## gaseous Ta(O)Me3, name: trimethyloxotantalum
ωB97M-V without VV10//ωB97X-D3(BJ) results
permanent dipole moment: 3.13 D